Calculated properties

We ran GGA-PBEsol on Fe3Co3Zn2C2 in P4mm (+2% biaxial strain in the (001) plane) and found that its unit-cell edge length a is 3.780 Å, its unit-cell parameter c is 7.348 Å, its density is 7.892 g/cm³, its mean NN distance is 2.011 Å, its minimum first-shell distance around C is 1.826 Å and its d_max from C to its first coordination shell is 1.890 Å.
When TiPt intermetallic in Pm-3m (using the TiFe cell parameters) is calculated with GGA-PBE, the calculated energy band gap is 0.00 eV.